Computed values

PBEsol run on (111)-oriented tetragonal Hf2ReB2 surface in P4/mbm finished: surface energy γ = 3.48 J/m^2
r2SCAN run on (110)-oriented orthorhombic Ga4Al2P4S3 surface in Cmc21 finished: surface energy γ = 0.62 J/m^2
r²SCAN+D4 run on (302)-oriented orthorhombic germanium(II) sulfide surface finished: surface energy γ = 0.25 J/m^2
r2SCAN run on (102)-oriented β-PrIr2Si2 surface finished: surface energy γ = 1.77 J/m^2
r2SCAN run on orthorhombic Co3P (tricobalt phosphide) in Pnma, (110) surface plane finished: surface energy γ = 1.57 J/m^2
r2SCAN run on (211)-oriented tetragonal Tc5Si3 surface in I4/mcm finished: surface energy γ = 2.32 J/m^2
r²SCAN+rVV10 run on BaAlON in Pbca, (101) surface (remark: perhaps lowered by a distortion) finished: surface energy γ = 1.06 J/m^2
r2SCAN run on (103)-oriented tetragonal GeSiC2 surface in P-4m2 (remark: may be polar) finished: surface energy γ = 2.94 J/m^2
r2SCAN run on trigonal CaGe2 (calcium digermanide) in P-3m1, (11-22) surface plane finished: surface energy γ = 0.70 J/m^2
r2SCAN run on (11-2)-oriented monoclinic ZnBe3Te4 surface in C2 finished: surface energy γ = 0.40 J/m^2
r2SCAN run on (10-14)-oriented rhombohedral TiNbCN surface in R3m finished: surface energy γ = 1.59 J/m^2
r²SCAN+rVV10 run on (221)-oriented cubic SbBr4 surface in P-43m finished: surface energy γ = 0.10 J/m^2
r²SCAN+rVV10 run on LuHf7NiRh4Ir3Bi8 in R3m, (0001) surface, no spin (remark: may be polar) finished: surface energy γ = 1.83 J/m^2
r2SCAN run on (100)-oriented orthorhombic GeSiB6 surface in Imma finished: surface energy γ = 2.26 J/m^2
r2SCAN run on (110)-oriented monoclinic LiGe surface in P2/m finished: surface energy γ = 0.55 J/m^2
r²SCAN+rVV10 run on YIn7N8 in P3m1, (0001) surface (remark: may be polar) finished: surface energy γ = 2.21 J/m^2
r2SCAN run on (312)-oriented cubic Zr6InSb surface in Pm-3 finished: surface energy γ = 1.59 J/m^2
r²SCAN+rVV10 run on (001)-oriented triclinic LiGaGe2Si5As2 surface in P1 (remark: may be polar) finished: surface energy γ = 0.82 J/m^2
r2SCAN run on (001)-oriented triclinic SrClF5 surface in P-1 finished: surface energy γ = 0.08 J/m^2
r2SCAN run on rhombohedral PbTiO3 (lead(II) titanate) in R3m, (11-20) surface plane (remark: may be polar) finished: surface energy γ = 2.83 J/m^2
r²SCAN+rVV10 run on (02-21)-oriented rhombohedral HgIn surface in R-3m finished: surface energy γ = 0.59 J/m^2
r2SCAN run on CsSrI3 in Cmcm, (131) surface finished: surface energy γ = 0.19 J/m^2
r2SCAN run on orthorhombic OF2 (oxygen difluoride) in Aea2, (100) surface plane finished: surface energy γ = 0.03 J/m^2
r2SCAN run on (110)-oriented cubic ErIrBe4 surface in F-43m finished: surface energy γ = 2.10 J/m^2
r2SCAN run on (312)-oriented cubic Nb6IrSi surface in Pm-3 finished: surface energy γ = 2.49 J/m^2
r²SCAN+rVV10 run on (10-11)-oriented trigonal Hg2Sn surface in P-3m1 (remark: perhaps lowered by a distortion) finished: surface energy γ = 0.40 J/m^2
r2SCAN run on Li12Ca2La2Te3 in R-3m, (0001) surface finished: surface energy γ = 0.49 J/m^2
r2SCAN run on (20-3)-oriented monoclinic La4IrO7 surface in C2/m finished: surface energy γ = 0.89 J/m^2
r2SCAN run on (10-1)-oriented monoclinic SrCu4Zn2 surface in P21/c finished: surface energy γ = 0.90 J/m^2
r2SCAN run on (210)-oriented cubic Ca2TiO4 surface in Fd-3m finished: surface energy γ = 1.10 J/m^2
r2SCAN run on monoclinic HfTiO4 (hafnium titanate) in P2/c, (11-1) surface plane finished: surface energy γ = 1.19 J/m^2
PBEsol run on PbTa2O6 in Pnma, (001) surface finished: surface energy γ = 0.71 J/m^2